Calculated properties

Q: What does r2SCAN+rVV10//rev-vdW-DF2 give for the (201) face of PtSi (platinum silicide) (Pnma) (outer planes as cut: Si/Si/Pt/PtSi at depths of 0.0/0.3/0.6/0.9 Å, axes: 5.7 × 3.6 × 6.0 Å) (remark: not checked against measurements)?
A: The surface energy σ (at mid-range chemical potentials) is 1.97 J m-2.

Task: estimate the transition-state theory on r2SCAN+rVV10 result for the reaction RuCp2 → C10H9Ru* + H* (by C-H scission; RuCp2 = bis(cyclopentadienyl)ruthenium) on amorphous WO3 with 4.1 OH/nm² (model of the native oxide on W) (A = 1.46 nm², P = 10 Pa) (remark: this method missed its lab check on sticking probabilities; one patch of a glass that a learned potential made; with estimated vibrations).
Answer: log10 of the pre-exponential factor for the reaction from the adsorbed state in s⁻¹ at 250 °C 13.1 and log10[k(250 °C)/s⁻¹] for the adsorbed precursor state reacting -1.5

Q: What does rev-vdW-DF2 give for an ordered monolayer of the sulfonic acid C4H10O3S (R-SO3H → RSO3* + ½ H2, R = butyl) on bare Mo(110) (4.77 molecules per nm², 1 per cell)?
A: The number of tail bonds in the gauche conformation is 0 per cell, the mean number of surface anchoring bonds is 3 per molecule and the average O–Mo bond length (molecule–surface) is 2.24 Å.

Q: What does r2SCAN give for tetragonal HfO2:Gd,Nb (P42/nmc, 12.5% Gd and 12.5% Nb relative to all cations) (relaxed lattice parameters and positions (zero stress), one Hf24Gd4Nb4O64 SQS, no configurational averaging) (remark: not checked against measurements)?
A: The pseudocubic short-axis length is 5.108 Å, the second-longest pseudocubic lattice parameter is 5.122 Å and the longest edge of the pseudocubic cell is 5.211 Å.

Q: What does r2SCAN give for a nearest-neighbor S_{O}–H_{i} pair in α-quartz silica (defect charge of -1) (remark: such values missed their lab check)?
A: The defect-induced change in the 1s binding energy of one oxygen atom 4.5 Å from the center of the defect (initial-state model, relative to the perfect crystal) is -1.05 eV and the defect-induced change in the 1s binding energy of one oxygen atom 4.7 Å from the center of the defect (initial-state model, relative to the perfect crystal) is -0.63 eV.

Task: estimate the LAK + Boltzmann transport with a constant mean free path result for Ga2SrH2 (P-3m1) (relaxed using the r2SCAN functional) (remark: not checked against measurements; its Fermi surface is small, so slight doping could change this greatly).
Answer: three-axis-averaged transverse orbital Δρ/ρ(0) at Bℓ = 100 T nm (ℓ the mean free path) 3.5 %, three-axis-averaged transverse orbital Δρ/ρ(0) at Bℓ = 1000 T nm (ℓ the mean free path) 190 %, three-axis-averaged longitudinal orbital magnetoresistance at Bλ = 100 T·nm 0.97 % and three-axis-averaged longitudinal orbital magnetoresistance at Bλ = 1000 T·nm 24 %

Q: What does RPBE + defect scattering theory give for F_{Al} in RuAl (ruthenium aluminide) (Pm-3m) (remark: not checked against measurements)?
A: The Δρ_0/c in the dilute limit is 5.70 μΩ cm per at.%.

Q: What does r2SCAN+rVV10 give for cluster of 3 Bi atoms on Si(111) terminated by a single H on each top Si atom (lowest-energy isomer identified, without surface reaction) (remark: this method missed its lab check)?
A: The energy released per atom on forming the adsorbed cluster from free gas-phase atoms (positive if exothermic) is 1.61 eV.

Q: What does PBE0-D4//rev-vdW-DF2 give for gaseous Ga3(NMe2)3H6 in the saturated vapor over solid Ga3(NMe2)3H6 (P21/c phase, molecular solid, 4 formula units in each primitive cell) (remark: the same calculation in rev-vdW-DF2 missed its lab check on differences between like compounds; melting and decomposition are ignored; this method overstates metal-organics' vapor pressures, on average over tenfold)?
A: The mole fraction at T(P_vap = 1 Torr) is 1.

Q: What does CCSD(T)//ωB97X-D3(BJ) give for the gas-phase ion-pair formation e⁻ + AlMe2(NH3) → AlMe2⁻ + NH3⁺ + e⁻ (remark: not checked against measurements)?
A: The thermochemical onset at 0 K is 10.02 eV.

Q: What does r2SCAN-D4//PBE0-D3(BJ) give for the gas-phase reaction AlCl(OH)2 → Al(OH)2 + Cl (remark: not checked against measurements)?
A: The bond dissociation enthalpy, ΔH_298 is 487.0 kJ mol⁻¹.

Q: What does ωB97M-V//ωB97X-D3(BJ) give for the gas-phase dissociation AlCp⁺ → Al + Cp⁺ (remark: not checked against measurements)?
A: The energy of dissociation at 0 K is 4.73 eV.

Q: What does rev-vdW-DF2//r2SCAN+rVV10 give for HfCl4 adsorbed on a full inhibitor layer of butylphosphonic acid (bound by BuPO3H2 → PC4H10O3* + ½ H2; 5.4 per nm²) on Cu(111) (clean surface) (supercell area of 1.48 nm²) (remark: not checked against measurements)?
A: The E_ads of the molecule (negative = bound) is -0.27 eV.

Q: What does r2SCAN give for B-doped layered hexagonal GaN (4.17% of cation sites, layers held flat) (epitaxially strained to the (0001) plane of the wurtzite phase at -1% biaxial strain, single Ga46B2N48 SQS) (remark: not checked against measurements)?
A: The ΔE relative to the wurtzite film is 566.6 meV per formula unit.

Task: estimate the transition-state theory on rev-vdW-DF2//r2SCAN+rVV10 result for tetrakis(dimethylamido)zirconium adsorbed on a full inhibitor layer of acetic acid (bound by AcOH + OH* → C2H3O2* + H2O; 4.5 per nm²), less one molecule per cell, on hydroxylated monoclinic ZrO2(-111), with 4.5 bridging OH per nm² (1.33 nm² cell, gas at 10 Pa) (remark: not checked against measurements; with estimated vibrations).
Answer: log10 of the equilibrium fractional coverage by the intact molecule at 250 °C, ignoring reactions -10.6

Task: estimate the HSE06 ΔSCF on r2SCAN geometries result for an O atom (neighbours Ga at 1.87 Å (which has 4 O), In at 2.15 Å (6 O), In at 2.19 Å (6 O); 3.26 Å from the defect) at an O vacancy (charge +2; the missing O was bonded to 1 In and 2 Ga; nearest metals Ga at 1.8 Å, In at 2.3 Å, Ga at 2.7 Å, Ga at 2.8 Å and In at 3.2 Å) in amorphous oxide of In and Ga in the atomic ratio 1:1 (remark: not checked against measurements; a learned potential made the glass; includes a lasting rearrangement of the glass; without the cell's charged background, about 0.2 eV higher per unit of positive charge).
Answer: oxygen 1s core-level binding energy minus its mean value in the film without defects -0.86 eV

Task: estimate the r2SCAN-D4//ωB97X-D3(BJ) result for the gas-phase ion-pair formation e⁻ + InBr2I → InBr2⁺ + I⁻ + e⁻ (remark: not checked against measurements).
Answer: thermochemical onset at 0 K 7.45 eV

Task: estimate the optB88-vdW//PBE0-D3(BJ) result for the gas-phase reaction BH2OC(CF3)(CHC(CF3)(O)) → BHOC(CF3)(CHC(CF3)(O)) + H (remark: not checked against measurements).
Answer: reaction enthalpy Δ_rH at T = 298 K 194.1 kJ mol⁻¹

Task: estimate the PBE0-D3(BJ)//ωB97X-D3(BJ) result for the gas-phase dissociative ionization e⁻ + Al(hfac) → Al + hfac⁺ (rearranged) + 2 e⁻ (hfac: hexafluoroacetylacetonato) (remark: not checked against measurements).
Answer: thermochemical onset at 0 K 15.22 eV

Q: What does r2SCAN+rVV10 give for SiMe2(NMe2)2 adsorbed on hydroxylated bixbyite Y2O3(111), with 3.1 bridging OH per nm² (coverage 0.52 per nm², intact)?
A: The q_ads (Bader, net) is -0.05 e and the adsorption-induced vacuum level shift is -0.34 eV.

Q: What does LAK ΔSCF on r2SCAN geometries give for an In atom (neighbours O at 2.13, 2.14, 2.16 and 2.18 Å; H at 1.77 Å; nearest metal In at 3.18 Å; 1.77 Å from the defect) at interstitial H (charge -1; as H on metal; nearest metals In at 1.8 Å, In at 2.0 Å, Ga at 3.3 Å, Ga at 3.4 Å and Ga at 3.5 Å) in amorphous oxide of In and Ga in the atomic ratio 3:1 (remark: not checked against measurements; a learned potential made the glass; usually not the lowest form at this charge; includes a lasting rearrangement of the glass; without the cell's charged background, about 0.2 eV higher per unit of positive charge)?
A: The indium 3d core-level binding energy minus its mean value in the film without defects is -0.11 eV.

Q: What does PBE0-D3(BJ) give for gaseous CH3Br?
A: The dipole moment μ is 1.84 D, the HOMO eigenvalue is -7.93 eV, the theoretical HOMO-LUMO energy gap is 7.49 eV, the zero-point vibrational correction is 97.7 kJ mol⁻¹, the standard molar entropy at 298 K is 246 J/(mol K) and the harmonic wavenumber of the strongest infrared band is 1328 cm⁻¹.

Q: What does RPBE on rescaled r2SCAN geometries give for the F-H pair (F off-centre on a vacant Al site and interstitial H) in Al (Fm-3m) (108-site supercell, 2.66 Å apart, sharing 1 host neighbour, F beside 3 Al, H beside 4 Al) (remark: not checked against measurements; takes r2SCAN's k-mesh correction, which is too large for this functional; may include binding to the vacancy beside F; the interaction reaches far, so further shells and periodic images may matter)?
A: The E_b (positive if bound) is 0.021 eV.

Q: What does DD-r2SCAN give for P_{O} in m-hafnium oxide (O site surrounded by 3 Hf atoms averaging 2.08 Å away, m_tot(q = +7) = 0 μB, m_tot(q = +6) = 1 μB) (remark: it has rearranged away from the named sites; one charge is never the lowest (negative U); an unsure charge correction; other motions may carry the capture; such barriers missed their lab check, and real ones can be far lower)?
A: The activation barrier for capture of an electron at charge +7, Marcus model is 0.19 eV.

Q: What does HISS + transition-state theory with a kT/h prefactor give for a Si dangling bond (backed by three Si, a model of the Pb1 centre) near the interface of Si4O5N2/Si(001) interface (1.0 Å into the Si from interface 2, total charge 0, reaction: Si-H + H2O → Si-OH + H2) (remark: one path at one site in one model; the bonds that change differ from those named; the products have a lower arrangement; not checked against measurements)?
A: The common logarithm of the zero-point-corrected back-reaction rate in s⁻¹ at 125 °C is -3.0 and the common logarithm of the zero-point-corrected back-reaction rate in s⁻¹ at 400 °C is 3.7.

Q: What does rev-vdW-DF2//r2SCAN+rVV10 give for the etch step *ZnBr + HBr(g) → *ZnBr-Br + H (on 1 O) (HBr splitting its H-Br bond; once the site has reacted with 1 HBr) on bare amorphous InGaZnO4 (at a site with one Zn that starts bonded to O at 1.95, O at 2.03, O at 2.04 and Br at 2.41 Å, 1.16 nm² cell) (remark: not checked against measurements; one patch of a glass that a learned potential made)?
A: The E_ads of the reactant (negative if bound) is -0.29 eV and the relative energy of the product (separated reactants = 0) is -0.78 eV.

Q: What does r2SCAN-D4/SMD//B3LYP-D4 give for the aqueous cleavage of the Si-As bond of Si(OH)3-AsH2 (a cluster model of arsenic-doped silicon) by HF2⁻ (associative pathway, 3 additional explicit waters, etchant concentration 1 mol/L) (remark: this method missed its lab check)?
A: The G_rel of the reactant complex (RC) at 25 °C, with the infinitely separated reactants set to zero is -0.7 kJ mol⁻¹, the G(TS1) − G(separated reactants) for Si–F formation at 25 °C is 59.3 kJ mol⁻¹, the Gibbs free energy of the first intermediate (adduct) relative to the separated reactants at 25 °C is 27.5 kJ mol⁻¹, the Gibbs free energy change at 25 °C from the separated reactants to the second intermediate, with the bond broken and a new group bonded to the central atom is -1.7 kJ mol⁻¹ and the relative Gibbs energy of the post-reaction complex (25 °C, separated reactants as zero) is -88.0 kJ mol⁻¹.

Q: What does ωB97M-V//ωB97X-D3(BJ) give for the gas-phase insertion HfCl4 + SiF2 → Hf(SiClF2)Cl3 (remark: this method missed its lab check on transition metals' reaction enthalpies; the bond is only partly broken in the product)?
A: The enthalpy change of the reaction at 298 K is -14.6 kJ mol⁻¹, the Gibbs free energy change for the reaction at 100 °C and 1 bar is 42.5 kJ mol⁻¹, the Gibbs free energy change for the reaction at 200 °C and 1 bar is 58.5 kJ mol⁻¹, the Gibbs free energy change for the reaction at 300 °C and 1 bar is 74.4 kJ mol⁻¹ and the Gibbs free energy change for the reaction at 400 °C and 1 bar is 90.2 kJ mol⁻¹.

Q: What does CCSD(T)//PBE0-D3(BJ) give for the gas-phase reaction Al(CH3CH(CH2)CH3)2(CH2CHCH2) → Al(CH3CH(CH2)CH3)(CH2CHCH2) + CH3CH(CH2)CH3 (remark: not checked against measurements)?
A: The reaction enthalpy Δ_rH at T = 298 K is 314.5 kJ mol⁻¹.

Task: estimate the PBE0-D3(BJ)/SMD//B3LYP-D4 with no outer waters and a literature proton hydration energy result for the aqueous equilibrium [Ga(H3SiO4)(H2O)5]²⁺ ⇌ [Ga(H3SiO4)(OH)(H2O)4]⁺ + H⁺ (ligand, in any protonation state: silicate) (remark: the same calculation in ωB97M-V/SMD missed its lab check; the method's mean absolute error on like measurements is 4.1 log units).
Answer: pKa value at 25 °C 0.1

Task: estimate the r2SCAN+rVV10 result for a surface Ge atom (bonded to 3 Ge, and to Hf of the adsorbate; 0.2 Å above the adsorbate-free surface's top heavy atom) beside the adsorbed product of the step Ge-H* + Hf(NMe2)4 → Ge-Hf(NMe2)3* + HNMe2 on H-terminated Ge(100)-(2×1) (one H per dimer atom) (adsorbate coverage of 0.78 per nm²) (remark: the product may have lower forms).
Answer: shortest Ge–Ge bond length 2.47 Å, Ge-Ge bond length (max) 2.52 Å and distance from surface Ge to the bonded Hf atom of the adsorbate 2.78 Å

Q: What does r2SCAN+rVV10 give for the ligand transfer O* + SOCl2 → O-SOCl* + Cl*, which hands Cl to a top Zn atom (originally bonded to 3 O) on wurtzite-type ZnO(10-10), clean surface (cell area 1.34 nm²) (remark: not checked against measurements; no saddle was found)?
A: The barrier height measured from the initial state of the reaction path is 0.00 eV.